First-principles data

Q: What does TM give for MnW5 (space group Cmmm, no. 65) (spin polarisation off) (remark: doubtful: it includes the strain energy of another functional's geometry)?
A: The energy relative to the FM-initialized state is 67.74 meV per Mn atom.

Task: estimate the HSE06 result for MnNb2S4Se2 (space group P3m1, no. 156) (ferromagnetic (10-10) sheets with alternating magnetization) (remark: doubtful: it includes the strain energy of another functional's geometry).
Answer: energy relative to the FM-initialized state -15.00 meV per Mn atom

Q: What does BEEF-vdW give for MnNbO3 (space group R-3c, no. 167) (ferromagnetic (0001) sheets with alternating magnetization) (remark: doubtful: it includes the strain energy of another functional's geometry)?
A: The energy relative to the FM-initialized state is 99.19 meV per Mn atom.

Q: What does LDA+U give for Ba2MnB2O6 (space group C2/m) (spins alternating (110) planes) (remark: doubtful: it includes the strain energy of another functional's geometry)?
A: The energy relative to the FM-initialized state is -6.62 meV per Mn atom.